Computed values

PET-OMat-S+D3(BJ) (machine-learned potential) predicts that In₃GaTe₂Se₂ (No. 8) has a lowest optical phonon at the zone centre (negative if imaginary) of 36.54 cm⁻¹.
PBE+D3 predicts that the (110) surface of zinc-blende AlAs (F-43m) (10.0 Å film) has an ionization potential of 5.2 eV. Experimentally, AlAs (F-43m) has an ionisation energy of 6 eV.
PET-MAD-S 1.6 (machine-learned potential) gives a neutral B interstitial in Au2InGa2 (P63/mmc) (30-atom cell, from the pure elements) a defect formation energy of 2.5 eV.
DFT-PBE predicts that InGaAlAs₃ (No. 44) has a hole mass (harmonic mean over directions) of 0.099 m_e.
DFT-PBE gives the (11-20) face of PbFCl (No. 194) (slab thickness = 4.3 Å) a surface energy of 0.1 J/m².
DFT-PBEsol gives the (0001) face of hcp titanium (slab thickness = 13.9 Å) a density of states within about 0.2 eV of the Fermi level of 1.523 states/eV per atom.
PET-OMat-S (machine-learned potential) predicts that a neutral native Si interstitial in α-silicon nitride (No. 159) (28-site supercell, μ_N at the N-rich limit) has a defect formation energy of 8.5 eV.
DFT-PBEsol gives the (11-20) face of RuMo (No. 166) (slab thickness = 6.9 Å) (remark: doubtful: it includes the strain energy of another functional's geometry) a surface energy of 3.0 J/m².
PBE+D3(BJ) predicts that a sheet of ZrTe5 (Cmcm) (2 layers) has an electron affinity of 4.4 eV.
DFT-PBE gives a Pd dopant on a Pt site in t-platinum dibismuthide (1 out of 9) (remark: doubtful: the average over energy may be far from the value at the Fermi level itself, and can even change the other way) a density of states within about 0.4 eV of the Fermi level of 0.436 states/eV per atom.
DFT (LDA) gives a two-dimensional crystal of α-tin monoxide (4-layer) a cleavage energy of 0.6 J/m².
PET-OMat-S+D3(BJ) (machine-learned potential) gives cadmium diphosphide (CdP₂) (No. 98) an energy of formation of -0.1 eV per atom.